We ran r²SCAN on an In atom (bonded to 5 O; to 4 O without the defect; 3.27 Å from the defect) at an O vacancy (charge 0; the missing O was bonded to 3 In and 1 Zn; nearest metals In at 1.5 Å, In at 2.0 Å, Zn at 2.8 Å, In at 2.8 Å and In at 3.3 Å) in amorphous InGaZnO4 of low density (5.24 g/cm³) (remark: not checked against measurements; a learned potential made the glass; with the core hole its sign may differ) and found that its In 1s binding energy shift in the initial-state approximation, relative to the In mean in the pristine film is -0.20 eV and its initial-state indium 1s core-electron binding energy minus that of the same atom without the defect is -0.18 eV.